DFT results

- rhombohedral Rb2Sn2O3 (space group R-3m): r2SCAN+rVV10 calculated density 4.78 g/cm³, energy above the convex hull of competing phases -53 meV atom⁻¹, cohesive energy 4.07 eV/atom
- orthorhombic W2RuRhB2 (space group Amm2): DFT-r2SCAN calculated density 14.18 g/cm³, energy above the convex hull of competing phases 124 meV atom⁻¹, cohesive energy 6.87 eV/atom, DOS at the Fermi level 0.52 per eV per atom
- rhombohedral MgFeO3 (space group R3): DFT-r2SCAN calculated density 4.36 g/cm³, cohesive energy 5.01 eV/atom
- Sc3C2Cl (space group P63/mmc): r2SCAN+rVV10 calculated density 3.62 g/cm³, energy above the convex hull of competing phases -65 meV atom⁻¹, cohesive energy 6.14 eV/atom